1. Hf4TiWSi2O16 (P-4m2): GGA-PBE (remark: doubtful) density of states within about 0.4 eV of the Fermi energy 0.241 states/eV per atom
2. WMoS4 (P-6m2), under uniaxial strain of +2% in the [11-20] direction: GFN1-xTB (tight binding) (remark: doubtful: it relaxed to a cell whose proportions differ from the given one's by over 8%) volume 17.5 Å^3/atom
3. ZrWC (Pm): PET-MAD-S 1.6 (machine-learned potential) volume 13.3 Å^3/atom
4. InAlO3 (R3c): HSE06@PBE calculated band-gap energy 4.03 eV
5. InGaSSe (R3m), uniaxially strained by +3% along [11-20], zero transverse strain: LDA hole eff. mass (directional harmonic avg.) 0.167 mₑ
6. MgSc2Al (Fm-3m): GGA-PBEsol density of states within about 0.2 eV of the Fermi energy 0.660 states/eV per atom, average band velocity magnitude at E_F 3.167 10⁵ m/s
7. SiGe (P-6m2), at 2 GPa: revPBE volume 21.6 Å^3/atom
8. Zr3C2 (P63/mmc): SCAN (remark: doubtful: it includes the strain energy of another functional's geometry) formation energy -0.87 eV/atom
9. Co3Te4 (Fd-3m), +2% biaxial strain in the (001) plane: r²SCAN total magnetic moment per atom 0.16 μ_B/atom
10. TiZrO4 (Cmmm), at a pressure of 5 GPa: MACE-MPA-0 (machine-learned potential) volume 11.7 Å^3/atom
11. Ta4NbMoC2N4 (P3m1): MACE-MPA-0 (machine-learned potential) (remark: without LO-TO splitting) highest Γ-point phonon frequency 508 cm^-1
12. InGaPSb (P3m1), at a pressure of 3 GPa: GGA-PBEsol softest optical mode frequency at q = 0 (negative if unstable) 34.25 cm^-1